Computed values

1. TaVMoC₂ in R3m: MACE-MPA-0 (machine-learned potential) elastic stiffness c44 147.3 GPa, Voigt-Reuss-Hill Poisson ratio ν_VRH 0.293, polycrystalline longitudinal sound velocity 7.236 km/s, vt (polycrystal) 3.913 km/s, Debye temperature from elastic wave velocities 576.0 K
2. LuPb₂ (100) surface in I4/mmm, 7.7 Å slab: MS0 vacuum work function 3.65 eV
3. L12 TaRh3 in Pm-3m, Li substituting for Rh, 1 in 24: r²SCAN substitution energy E_sub 1.30 eV
4. Hf₅MoRu₄ in P4/mmm: PET-OMat-S (machine-learned potential) bulk modulus B 186 GPa
5. Zn₄Al₃ (0001) surface in P6₃/m, 11.5 Å slab: GGA-PBEsol (remark: doubtful) surface formation energy 0.70 J/m²
6. PdCuSn2 in P-3m1, (11-20) surface, 8.2 Å film: HSE electronic density of states near the Fermi level (within about 0.2 eV) 0.394 states/eV per atom
7. InAl3P2Sb2 in R3m: r²SCAN mean atomic volume 26.1 A^3/atom
8. HfNiGe (100) surface in Pnma, 12.9 Å slab: GGA-PBEsol surface formation energy 2.49 J/m²
9. SrCuGaN (100) surface in P4/nmm, 11.2 Å slab: HSE electronic density of states near the Fermi level (within about 0.2 eV) 0.194 states/eV per atom
10. CaCoSb₂ in P4/nmm: r²SCAN mean atomic volume 23.5 A^3/atom
11. Ge5Si5C2 in P1, Ga substituting for Si (site 5 of 5), 1 in 10: GGA-PBEsol electronic density of states near the Fermi level (within about 0.4 eV) 0.148 states/eV per atom
12. Cs2ZrBr5I in I4mm, neutral I vacancy, 36-atom cell: r²SCAN net spin magnetisation per cell 1 Bohr magnetons, maximum spin magnetic moment on a single atom 0.410 Bohr magnetons
13. BaSr₃Ca₄Sn₄ in Pm: GGA-PBEsol mean atomic volume 34.5 A^3/atom
14. CaLaPd₄Ga₂ (112̄0) surface in P6̄m2, 8.7 Å slab: HSE vacuum work function 3.54 eV
15. Zr₄IrPt₃Ga₂Al₂ in Imm2: r²SCAN electronic density of states near the Fermi level (within about 0.4 eV) 0.651 states/eV per atom
16. BaTi4S8 in R-3m, neutral Ti vacancy (site 1 of 2), 26-atom cell: HSE electronic density of states near the Fermi level (within about 0.4 eV) 0.328 states/eV per atom
17. HfZr4C5 in I4/mmm, (110) surface, 9.3 Å film: SG4 electronic density of states near the Fermi level (within about 0.2 eV) 0.172 states/eV per atom
18. La₄Ge₃ in I4̄3d, Bi substitutional on Ge (Bi_Ge), 1/12 substitution: optB88-vdW (remark: doubtful: it includes the strain energy of another functional's geometry) substitution energy E_sub -0.10 eV
19. Cd₂Zn₂S₃Se in Cm: vdW-DF-cx effective mass of electrons 0.13 m₀
20. Hg₄SSeTe₂ in I4̄2m, neutral Hg antisite on the S site (Hg_S), 32-atom simulation cell: r²SCAN average outward breathing displacement of the defect's nearest neighbours 0.209 Å, maximum change in position of a host atom 0.266 Å
21. Pb₂SnS₂Te in P3m1, neutral Te antisite on the Pb site (Te_Pb) (site 2 of 4), 36-atom host supercell, chemical potentials taken from the elemental phases: r²SCAN (remark: doubtful: the cell's symmetry or starting geometry may have kept it from a lower structure) formation energy 1.65 eV
22. SrAl in R3̄m: GGA-PBEsol mean atomic volume 35.7 A^3/atom
23. CaCu2Al in R3m, (11-20) surface, 6.3 Å film: HSE electronic density of states near the Fermi level (within about 0.2 eV) 0.367 states/eV per atom
24. Y6In3O2 in I4/mmm: GGA-PBEsol elastic stiffness c33 107.5 GPa, elastic stiffness c44 23.78 GPa, Voigt-Reuss-Hill Poisson ratio ν_VRH 0.305, polycrystalline longitudinal sound velocity 4.450 km/s, vt (polycrystal) 2.356 km/s, Debye temperature from elastic wave velocities 272.6 K
25. Ti₂NbPd in P4/mmm: PET-OMat-S (machine-learned potential) bulk modulus B 143 GPa
26. Sr₂Sc₂O₅ (110) surface in C2/m, 7.7 Å slab: r²SCAN computed direct band gap 3.299 eV
27. Mg₃Sc₃Pd₂Au in P6̄2m: r²SCAN+SOC electronic density of states near the Fermi level (within about 0.2 eV) 0.816 states/eV per atom
28. Rh2S3 in Pbcn, (010) surface, 6.0 Å film: HISS EA 5.43 eV
29. Cs2CaF4 in I4/mmm, (001) surface, 7.4 Å film: r²SCAN+SOC surface formation energy 0.16 J/m²
30. In₈As₇Sb in I4̄2m, Sn substitutional on In (Sn_In) (next to 3 As and 1 Sb), 1/16 substitution: DFT-LDA computed energy separation between the highest filled and lowest empty states 0.000 eV
31. CdIn4Sb4S in R3m, (11-20) surface, 9.1 Å film: SG4 E_vac − E_VBM 4.64 eV
32. InFeIr₂O₇ in Imma: r²SCAN (remark: not the ground state; doubtful) formation enthalpy -1.19 eV atom⁻¹